Q: What does r2SCAN shifted to the HSE06 gap give for Na2Pb(BO3)2 (space group R-3, #148)?
A: The threshold energy for direct absorption of 1 per micrometer is 3.90 eV, the calculated absorption onset relative to the band gap is 0.73 eV, the threshold energy for direct absorption of 10 per micrometer is 4.24 eV, the direct absorption coefficient at 589 nm is 0.00 per μm and the limiting efficiency of a 0.5-micrometre-thick solar cell based on the direct absorption spectrum is 0.1 %.